First-principles data

Within r2SCAN+rVV10, from the optical spectrum, AgCuZnAlSe4 in P3m1 is found to have an intraband plasma frequency of 1.81 eV.